DFT results

Q: What does r²SCAN+rVV10 give for a free-standing (100) film of 8 cation layers cut from tetragonal (P42/nmc) ZrO2 (indexed on a 3.6 × 3.6 × 5.2 Å cell, 2×1 cell, bare) (remark: not checked against measurements; the film left that phase as it relaxed, and what it became depends on the search; the k-mesh can miss a band edge)?
A: The IP (average of both sides) is 6.00 eV, the mean electron affinity of the two faces is 1.98 eV and the calculated energy band gap (counting any surface states) is 4.02 eV.